First-principles data

r2SCAN+rVV10 gives InMe3 adsorbed on fluorinated wurtzite ZnO(0001), with 5.6 bridging F per nm² (intact molecule, surface coverage 0.92 nm^-2) (remark: the slab has an unscreened polarization field; at best metastable, as a reacted form is lower in r2SCAN+rVV10; a bond of the surface opens) a net QTAIM charge of the adsorbate of 0.41 e and a vacuum-level change caused by the adsorbate of -0.36 eV.

rev-vdW-DF2 gives Ni(acac)2 adsorbed on Al/Ni-terminated NiAl(110) precovered with 1.2 acac per nm² (1.64 nm² cell, acac: acetylacetonate) a net atoms-in-molecules (AIM) charge of the adsorbate of -2.20 e and an adsorbate-induced work function change of -0.37 eV.

rev-vdW-DF2 gives TaF adsorbed on Si-terminated TaSi2(10-12) precovered with 3.9 Cl per nm² (1.53 nm² cell) a net atoms-in-molecules (AIM) charge of the adsorbate of 0.82 e, an adsorbate-induced work function change of 0.22 eV and a highest harmonic wavenumber of the adsorbate of 605 cm-1.

rev-vdW-DF2 predicts that SiH₃ on Cl/Rh(211) at an Cl precoverage of 5.6 atoms/nm² (A = 1.07 nm²) (remark: an adsorbed state may be short-lived) has a net atoms-in-molecules (AIM) charge of the adsorbate of 0.67 e, an adsorbate-induced work function change of -0.17 eV and a highest harmonic wavenumber of the adsorbate of 1676 cm-1.